First-principles data

Sr2CoWS6 in Fm-3m / PET-OMat-S (machine-learned potential) / single-crystal elastic constant C11 60.59 GPa / single-crystal elastic constant C12 62.31 GPa / single-crystal elastic constant C44 21.37 GPa